Calculated properties

orthorhombic Li4CuNI2 in Immm, orthorhombic by AK13 → electron effective mass 0.42 m_e
tetragonal Mg4ZnO5 in I4/mmm, tetragonal, pressure: 3 GPa by PBEsol → lowest optical phonon at the zone centre (negative if imaginary) 130.8 cm⁻¹, mean lattice thermal conductivity at 300 K 23.52 W/(m K), lattice thermal conductivity across the c axis at 300 K 26.38 W/(m K), mean lattice thermal conductivity at 300 K with a single isotope of each element 24.75 W/(m K)
KNa2YCl6 in R3 by PBEsol → shear modulus (Hill average) 7.11 GPa, Young's modulus (Hill average) 18.91 GPa, elastic constant C11 28.53 GPa, elastic constant C12 15.97 GPa, elastic constant C13 13.36 GPa
BaHfS3 in R-3c by HSE06 → lattice constant a 7.088 Å, lattice constant c 16.98 Å, density 5.554 g/cm³, mean distance to the nearest neighbour 2.645 Å
hexagonal Y2S in P63mc, hexagonal, at the lattice parameters of Sc2S by HSE06 → density of states within about 0.2 eV of the Fermi level 0.462 states/eV per atom
monoclinic CaPN in P21/m, monoclinic by r2SCAN (remark: without LO-TO splitting) → highest zone-center phonon 973 cm-1
tetragonal TiPtAg in I4mm, tetragonal, at the lattice parameters of TiNiAg by HSE12s → density of states within about 0.2 eV of the Fermi level 0.286 states/eV per atom, mean Fermi velocity 5.700 10⁵ m/s
rhombohedral NaScTi2O6 in R3, rhombohedral by SG4 (remark: doubtful) → electron effective mass 1.68 m_e
cubic Nb2WMo in Fm-3m, cubic by OFR2 → density of states within about 0.2 eV of the Fermi level 0.589 states/eV per atom, mean Fermi velocity 8.021 10⁵ m/s
cubic W6SiAs in Pm-3, cubic, at the lattice parameters of V6SiAs by r2SCAN → mean distance to the nearest neighbour 2.408 Å, mean distance from the W site to its 14 nearest neighbours 2.727 Å
tetragonal Al3PSb2 in I-4m2, tetragonal, -1% equibiaxial strain in (110) by HSE06 → calculated smallest direct gap 1.436 eV
orthorhombic Cu2CdSnS2Te2 in Fmm2, orthorhombic, pressure: 2 GPa by r2SCAN+SOC → volume 24.7 Å³/atom
monoclinic InAl3P2Sb2 in C2, monoclinic by SG4 → hole mass (harmonic mean over directions) 0.239 m_e
triclinic K6B2Sb2AsP in P1, triclinic by HSE06 → calculated band gap 2.03 eV
GaPOS3 in P1, +1.2% uniaxial strain along [001] by vdW-DF → energy relative to the unstrained cell 0.236 meV/atom, uniaxial stress, positive in tension 0.301 GPa
monoclinic IrRhPt10 in C2/m, monoclinic by r2SCAN → mean distance from Rh to its 12 nearest neighbours 2.764 Å, mean distance from Ir to its 12 nearest neighbours 2.760 Å
monoclinic Ca2TaNbO7 in Cm, monoclinic by r2SCAN+D3(BJ) → volume 15.8 Å³/atom
orthorhombic ZrGeSiN4 in Imma, orthorhombic by PBEsol → elastic Debye temperature 723.6 K
BaSr2CdTe4 in Cmmm by BLYP (remark: without LO-TO splitting) → highest zone-center phonon 132 cm-1
rhombohedral SnSTe in R-3m, rhombohedral, at the lattice parameters of TiSTe by HSE06+D3(BJ) → calculated band gap 0.00 eV
hexagonal Mo2W3N5 in P-6m2, hexagonal by PET-MAD-S 1.6 (machine-learned potential) → elastic constant C44 81.26 GPa, Poisson's ratio (Hill average) 0.332, longitudinal speed of sound in a polycrystal 5.972 km/s, transverse speed of sound in a polycrystal 2.993 km/s, elastic Debye temperature 462.2 K
ScRh2Si2 in I4/mmm by SevenNet-0 (machine-learned potential) → volume 15.7 Å³/atom
rhombohedral W4Mo3 in R3m, rhombohedral by r2SCAN → density of states within about 0.2 eV of the Fermi level 0.465 states/eV per atom
triclinic CsSiS3 in P-1, triclinic, +1.5% strain along the [100] axis, no transverse cell relaxation by PBEsol → energy relative to the unstrained cell 1.771 meV/atom, uniaxial stress, positive in tension 1.362 GPa
tetragonal RhPdNi2Ge2 in P4mm, tetragonal by MACE-MPA-0 (machine-learned potential) → bulk modulus 165 GPa
orthorhombic TiRh2Zn in Pmmm, orthorhombic by r2SCAN+SOC → density of states within about 0.2 eV of the Fermi level 0.254 states/eV per atom, mean Fermi velocity 2.482 10⁵ m/s
monoclinic TiHf2NbC2 in Pm, monoclinic by PBEsol (remark: without LO-TO splitting) → highest zone-center phonon 665 cm-1
hexagonal Pd5In in P-62m, hexagonal by PBEsol → resistivity times mean free path, ρλ (in the basal plane) 8.621 10⁻¹⁶ Ω m², resistivity times mean free path, ρλ (along c) 14.92 10⁻¹⁶ Ω m², Poisson's ratio (Hill average) 0.365, longitudinal speed of sound in a polycrystal 4.665 km/s, transverse speed of sound in a polycrystal 2.150 km/s, elastic Debye temperature 290.6 K
tetragonal K3In2Br5 in I4/mmm, tetragonal by HSE06 → lattice constant a 4.722 Å, lattice constant c 33.38 Å, density 3.330 g/cm³, mean distance to the nearest neighbour 3.332 Å, shortest distance from K to its first shell of neighbours 3.327 Å, longest distance from K to its first shell of neighbours 3.344 Å
wolframite-type nickel molybdate, +2.4% uniaxial strain parallel to [100] by r2SCAN (remark: not the ground state) → lowest optical phonon at the zone centre (negative if imaginary) 105.6 cm⁻¹
Ti4MoWC4 in Pm by PBEsol → volume 11.4 Å³/atom
trigonal BaLuO6I in P312, trigonal by LDA (remark: doubtful: it includes the strain energy of another functional's geometry) → formation energy -2.34 eV/atom